Simulation summary

1. monoclinic hafnium dioxide, substitutional zirconium on the hafnium site, charge -1, spin 1/2, about C1 symmetry, nucleus: Hf with 7 O at 2.04 to 2.26 Å, 3.41 Å from the atom with the most spin: r²SCAN on HSE06 geometries (remark: hardly checked against measurements for such a metal; the orbital term is left out, and may be large; the isotropic part lacks core polarization) isotropic ¹⁷⁷Hf hyperfine coupling a 6.26 MHz, axial ¹⁷⁷Hf hyperfine coupling b (A∥ = a + 2b) 0.28 MHz